A neutral Al-on-Au antisite in La2AuAl6Ge4 [R-3m] (52-atom cell, from the pure elements) was studied in BEEF-vdW (remark: doubtful: it includes the strain energy of another functional's geometry), where its ΔE_f equals 2.0 eV.
Within LDA, a neutral Se vacancy defect in ordered PbS0.75Se0.25 [No. 42] (32-atom cell, μ_i = μ_i(pure element)) (remark: doubtful: it includes the strain energy of another functional's geometry) is found to have a ΔE_f of 2.5 eV.
A neutral Ni-on-Ga antisite in Fe6NiGaN2 [Fm-3m] (40-atom cell, from the pure elements) was studied in LDA, where its ΔE_f equals 1.2 eV.
A neutral Sb-on-Cu antisite defect in Cu4SnSb [No. 216] (24-atom cell, μ_i = μ_i(pure element)) was studied in PBEsol, where its ΔE_f equals 1.3 eV.
A neutral N vacancy defect (next to 1 Si) in HfGe4SiN8 [No. 160] (28-atom cell, μ_i = μ_i(pure element)) was studied in PBEsol, where its ΔE_f equals 2.3 eV.
Within AM05, a neutral Ni-on-Al antisite defect (12-fold site) in G-phase Ti6Ni7Al16 (29-atom cell, μ_i = μ_i(pure element)) (remark: doubtful: it includes the strain energy of another functional's geometry) is found to have a ΔE_f of 0.3 eV.
Within HSE06, a neutral Ta-on-Ir antisite defect (site 1 of 2) in TaWIr6 [No. 123] (32-atom cell, μ_i = μ_i(pure element)) (remark: doubtful: it includes the strain energy of another functional's geometry) is found to have a ΔE_f of 0.3 eV.
Neutral interstitial Ca in Ba5Ca [No. 123] (24-atom supercell, Ca-rich conditions) was studied in rev-vdW-DF2, where its ΔE_f equals 1.4 eV.
Within PBEsol, neutral interstitial Al in InGa5Al2N8 [No. 115] (32-atom cell, μ_i = μ_i(pure element)) is found to have a ΔE_f of 5.6 eV.
Within LDA, a neutral Si vacancy defect (site 2 of 7) in ordered Si3.5Ge1.5C2 [No. 1] (28-atom cell, μ_i = μ_i(pure element)) (remark: doubtful: it includes the strain energy of another functional's geometry) is found to have a ΔE_f of 1.5 eV.
Within r2SCAN+SOC, a neutral Cu vacancy defect in Pd2CuSn [No. 123] (32-atom cell, μ_i = μ_i(pure element)) is found to have a ΔE_f of 0.3 eV.
Within r²SCAN, a neutral O vacancy defect in Sr2TiAlO6 [No. 225] (40-atom cell, μ_i = μ_i(pure element)) is found to have a ΔE_f of 0.1 eV.
Within TM, a neutral Sb-on-As antisite defect (site 3 of 3) in Ga7P3As3Sb [No. 8] (42-atom cell, μ_i = μ_i(pure element)) (remark: doubtful: it includes the strain energy of another functional's geometry) is found to have a ΔE_f of 0.7 eV.
A neutral P vacancy defect (site 4 of 7) in In7GaP7Sb [No. 8] (32-atom cell, μ_i = μ_i(pure element)) was studied in HSE06 (remark: doubtful: it includes the strain energy of another functional's geometry), where its ΔE_f equals 2.8 eV.
A neutral Al-on-In antisite defect (site 2 of 3) in In3Ga4AlSb8 [No. 8] (48-atom cell, μ_i = μ_i(pure element)) was studied in MACE-MPA-0 (machine-learned potential), where its ΔE_f equals -0.2 eV.
Within r2SCAN+SOC, a neutral Pt-on-Bi antisite in Sr6PtBi2 [P-62m] (27-atom cell, from the pure elements) (remark: doubtful: it includes the strain energy of another functional's geometry) is found to have a ΔE_f of 1.2 eV.
Within vdW-DF-cx, a neutral Cu vacancy defect (site 1 of 2) in Ti2RhPtCu2Al2 [No. 115] (32-atom cell, μ_i = μ_i(pure element)) (remark: doubtful: it includes the strain energy of another functional's geometry) is found to have a ΔE_f of 0.6 eV.
A neutral P vacancy defect (site 3 of 5) in In6P5Sb [No. 156] (36-atom cell, μ_i = μ_i(pure element)) was studied in r²SCAN, where its ΔE_f equals 2.6 eV.
Within optB86b-vdW, a neutral Nb-on-Mo antisite defect in NbVMo8Si6 [No. 5] (32-atom cell, μ_i = μ_i(pure element)) (remark: doubtful: it includes the strain energy of another functional's geometry) is found to have a ΔE_f of -0.4 eV.
Within r²SCAN, a neutral C vacancy defect in anti-CdI2-type CTa2 (27-atom supercell, Ta-rich conditions) is found to have a ΔE_f of 1.2 eV.
A neutral Zn vacancy defect in ordered Mg0.875Zn0.125 [No. 187] (48-atom supercell, Zn-rich conditions) was studied in LDA (remark: doubtful: it includes the strain energy of another functional's geometry), where its ΔE_f equals 0.8 eV.
Within PET-OMat-S (machine-learned potential), a neutral Se vacancy (site 1 of 9) in Hf3Ti2Se9Te [P3m1] (45-atom cell, from the pure elements) (remark: doubtful: it includes the strain energy of another functional's geometry) is found to have a ΔE_f of 3.0 eV.
Neutral B in an interstitial position in V8Zn [No. 139] (27-atom supercell, Zn-rich conditions) was studied in SOGGA11 (remark: doubtful: it includes the strain energy of another functional's geometry), where its ΔE_f equals 1.6 eV.
A neutral Ti vacancy in TiPdGe [F-43m] (48-atom cell, from the pure elements) was studied in MACE-MPA-0 (machine-learned potential), where its ΔE_f equals 2.0 eV.